Computed values

Calculations on AgCuZnSnTe4 (I-4, No. 82) with r2SCAN+rVV10 yield a C11 of 66.1 GPa, a C12 of 42.8 GPa, a C13 of 42.5 GPa, a C33 of 66.0 GPa, a C44 of 26.4 GPa and a C66 of 25.8 GPa.
Calculations on the Ta-Nb-V compound TaNb2V (P4/mmm, No. 123) with r2SCAN yield a Nb quadrupolar coupling magnitude of 5.30 MHz, a highest nuclear quadrupole resonance frequency of niobium of 0.884 MHz, a principal EFG component Vzz at the V site of -0.40 ×10²¹ V/m², a (Vxx − Vyy)/Vzz at the V site of 0.00, a V quadrupolar coupling magnitude of 0.500 MHz and a highest nuclear quadrupole resonance frequency of vanadium of 0.107 MHz.